{"compound": "TaSi2 on In2AsP(001)", "method": "r2SCAN", "interface energy [J/m²]": 1.44}
{"compound": "BaS(100) (Fm3̄m)/Si₂CN₄(100) (Aea2) heterojunction", "method": "r2SCAN+rVV10 with HSE06 band edges", "valence offset (film less substrate) [eV]": 0.157, "conduction offset (film less substrate) [eV]": -2.55}
{"compound": "SiO₂(011̄1) (P3₂21) with a C(110) (Fd3̄m) overlayer", "method": "r2SCAN+rVV10", "shortest distance across [Å]": 1.40}
{"compound": "R-3m Bi2Se3(0001) on C2/m As2Te3(001)", "method": "r2SCAN+rVV10 with HSE06 band edges", "valence offset (film less substrate) [eV]": -0.912, "conduction offset (film less substrate) [eV]": -1.36}